{"formula": "C14H10F6N2", "sg": "P-1", "xc": "r²SCAN + SOC", "valence-band spin splitting Δv [meV]": 0.00, "linear-in-k valence-band spin-splitting parameter [eV Å]": 0.00, "magnitude of the conduction-band spin splitting [meV]": 0.00, "conduction-band spin-splitting coefficient α [eV Å]": 0.00}
{"formula": "C15H17N3OS", "sg": "P-1", "xc": "r²SCAN + SOC", "valence-band spin splitting Δv [meV]": 0.00, "linear-in-k valence-band spin-splitting parameter [eV Å]": 0.00, "magnitude of the conduction-band spin splitting [meV]": 0.00, "conduction-band spin-splitting coefficient α [eV Å]": 0.00}
{"formula": "WMoSe2S2", "sg": "P-3m1", "xc": "r²SCAN + SOC", "valence-band spin splitting Δv [meV]": 0.00, "linear-in-k valence-band spin-splitting parameter [eV Å]": 0.00, "magnitude of the conduction-band spin splitting [meV]": 0.00, "conduction-band spin-splitting coefficient α [eV Å]": 0.00}
{"formula": "CsAc(SeO4)2", "sg": "P-3", "xc": "r²SCAN + SOC", "valence-band spin splitting Δv [meV]": 0.00, "linear-in-k valence-band spin-splitting parameter [eV Å]": 0.00, "magnitude of the conduction-band spin splitting [meV]": 0.00, "conduction-band spin-splitting coefficient α [eV Å]": 0.00}
{"formula": "Y2Se2S", "sg": "Cmcm", "xc": "r²SCAN + SOC", "valence-band spin splitting Δv [meV]": 0.00, "linear-in-k valence-band spin-splitting parameter [eV Å]": 0.00, "magnitude of the conduction-band spin splitting [meV]": 0.00, "conduction-band spin-splitting coefficient α [eV Å]": 0.00}
{"formula": "Na2SrThCl8", "sg": "P2/m", "xc": "r²SCAN + SOC", "valence-band spin splitting Δv [meV]": 0.00, "linear-in-k valence-band spin-splitting parameter [eV Å]": 0.00, "magnitude of the conduction-band spin splitting [meV]": 0.00, "conduction-band spin-splitting coefficient α [eV Å]": 0.00}
{"formula": "AgTaMoO6", "sg": "P-31c", "xc": "r²SCAN + SOC", "valence-band spin splitting Δv [meV]": 0.00, "linear-in-k valence-band spin-splitting parameter [eV Å]": 0.00, "magnitude of the conduction-band spin splitting [meV]": 0.00, "conduction-band spin-splitting coefficient α [eV Å]": 0.00}
{"formula": "Na2MoO2F4", "sg": "P21/c", "xc": "r²SCAN + SOC", "valence-band spin splitting Δv [meV]": 0.00, "linear-in-k valence-band spin-splitting parameter [eV Å]": 0.00, "magnitude of the conduction-band spin splitting [meV]": 0.00, "conduction-band spin-splitting coefficient α [eV Å]": 0.00}
{"formula": "SrGe(PO4)2", "sg": "C2/c", "xc": "r²SCAN + SOC", "valence-band spin splitting Δv [meV]": 0.00, "linear-in-k valence-band spin-splitting parameter [eV Å]": 0.00, "magnitude of the conduction-band spin splitting [meV]": 0.00, "conduction-band spin-splitting coefficient α [eV Å]": 0.00}
{"formula": "C4H11NO2S", "sg": "Pmn21", "xc": "r²SCAN + SOC", "valence-band spin splitting Δv [meV]": 0.00, "magnitude of the conduction-band spin splitting [meV]": 0.00}
{"formula": "orthorhombic germanium disulfide", "sg": "Fdd2", "xc": "r²SCAN + SOC", "valence-band spin splitting Δv [meV]": 0.00, "magnitude of the conduction-band spin splitting [meV]": 8}
{"formula": "Nb3O2Cl5", "sg": "Pnnm", "xc": "r²SCAN + SOC", "valence-band spin splitting Δv [meV]": 0.00, "linear-in-k valence-band spin-splitting parameter [eV Å]": 0.00, "magnitude of the conduction-band spin splitting [meV]": 0.00, "conduction-band spin-splitting coefficient α [eV Å]": 0.00}
{"formula": "K2FeC4O4", "sg": "Fddd", "xc": "r²SCAN + SOC", "valence-band spin splitting Δv [meV]": 0.00, "linear-in-k valence-band spin-splitting parameter [eV Å]": 0.00, "magnitude of the conduction-band spin splitting [meV]": 0.00, "conduction-band spin-splitting coefficient α [eV Å]": 0.00}
{"formula": "La3Sb5O12", "sg": "I-43m", "xc": "r²SCAN + SOC", "valence-band spin splitting Δv [meV]": 0.00, "magnitude of the conduction-band spin splitting [meV]": 3}
{"formula": "Ca5PbSe6", "sg": "C2/m", "xc": "r²SCAN + SOC", "valence-band spin splitting Δv [meV]": 0.00, "linear-in-k valence-band spin-splitting parameter [eV Å]": 0.00, "magnitude of the conduction-band spin splitting [meV]": 0.00, "conduction-band spin-splitting coefficient α [eV Å]": 0.00}
{"formula": "Fr2TaOCl5", "sg": "I4mm", "xc": "r²SCAN + SOC", "valence-band spin splitting Δv [meV]": 0.00, "magnitude of the conduction-band spin splitting [meV]": 0.00}
{"formula": "Cs6HI3Cl2", "sg": "C2/m", "xc": "r²SCAN + SOC", "valence-band spin splitting Δv [meV]": 0.00, "linear-in-k valence-band spin-splitting parameter [eV Å]": 0.00, "magnitude of the conduction-band spin splitting [meV]": 0.00, "conduction-band spin-splitting coefficient α [eV Å]": 0.00}
{"formula": "Pd2ZrO6", "sg": "P-31m", "xc": "r²SCAN + SOC", "valence-band spin splitting Δv [meV]": 0.00, "linear-in-k valence-band spin-splitting parameter [eV Å]": 0.00, "magnitude of the conduction-band spin splitting [meV]": 0.00, "conduction-band spin-splitting coefficient α [eV Å]": 0.00}
{"formula": "CsLaSiS4", "sg": "P21/m", "xc": "r²SCAN + SOC", "valence-band spin splitting Δv [meV]": 0.00, "linear-in-k valence-band spin-splitting parameter [eV Å]": 0.00, "magnitude of the conduction-band spin splitting [meV]": 0.00, "conduction-band spin-splitting coefficient α [eV Å]": 0.00}
{"formula": "Sr2Mg2Bi3", "sg": "C2/m", "xc": "r²SCAN + SOC", "valence-band spin splitting Δv [meV]": 0.00, "linear-in-k valence-band spin-splitting parameter [eV Å]": 0.00, "magnitude of the conduction-band spin splitting [meV]": 0.00, "conduction-band spin-splitting coefficient α [eV Å]": 0.00}
{"formula": "AgAlMo2O8", "sg": "C2/c", "xc": "r²SCAN + SOC", "valence-band spin splitting Δv [meV]": 0.00, "linear-in-k valence-band spin-splitting parameter [eV Å]": 0.00, "magnitude of the conduction-band spin splitting [meV]": 0.00, "conduction-band spin-splitting coefficient α [eV Å]": 0.00}
{"formula": "C7H10NO6P", "sg": "P-1", "xc": "r²SCAN + SOC", "valence-band spin splitting Δv [meV]": 0.00, "linear-in-k valence-band spin-splitting parameter [eV Å]": 0.00, "magnitude of the conduction-band spin splitting [meV]": 0.00, "conduction-band spin-splitting coefficient α [eV Å]": 0.00}
{"formula": "KScCl2F2", "sg": "P4/mmm", "xc": "r²SCAN + SOC", "valence-band spin splitting Δv [meV]": 0.00, "linear-in-k valence-band spin-splitting parameter [eV Å]": 0.00, "magnitude of the conduction-band spin splitting [meV]": 0.00, "conduction-band spin-splitting coefficient α [eV Å]": 0.00}
{"formula": "Ca2BiF", "sg": "P21/c", "xc": "r²SCAN + SOC", "valence-band spin splitting Δv [meV]": 0.00, "linear-in-k valence-band spin-splitting parameter [eV Å]": 0.00, "magnitude of the conduction-band spin splitting [meV]": 0.00, "conduction-band spin-splitting coefficient α [eV Å]": 0.00}